[DFT (PBEsol)] Yb2GdIn3 in P-3m1: maximum atom-resolved spin moment = 7.029 μ_B
[PBEsol+SOC] YMn2PN in Cmcm, (100) surface, 3.6 Å film (remark: doubtful): density of electronic states g(E) within roughly 0.2 eV on either side of the Fermi level = 0.876 states/eV per atom
[HISS] KNaZnSe₂, (001) film, ~8 Å thick, indexed on the ordered crystal's axes, outermost Se replaced by S: VBM depth below vacuum = 5.5 eV
[SCAN+rVV10] tetragonal ScSbTe in #139, (100)-oriented surface, film thickness 8.3 Å (remark: doubtful: it includes the strain energy of another functional's geometry): specific surface energy = 0.8 J m-2